Simulation summary

* amorphous SiO₂ surface with an OH density of 4.1 nm⁻², reaction O-H* + AlMe3 → O-AlMe2* + CH4 (AlMe3 = trimethylaluminium) at a full inhibitor layer of (dimethylamino)trimethylsilane (bound by SiMe3(NMe2) + H* → SiC3H9* + C2H7N; 2.8 per nm²), 1.45 nm² surface unit cell: r2SCAN+rVV10 (remark: one patch of a glass that a learned potential made; the slab has a lower form) atoms-in-molecules (AIM) charge of the reacting O atom at the transition state -1.55 e, atoms-in-molecules (AIM) charge of the reacting H atom at the transition state 0.52 e, atoms-in-molecules (AIM) charge of the reacting Al atom at the transition state 2.41 e, atoms-in-molecules (AIM) charge of the reacting C atom at the transition state -0.70 e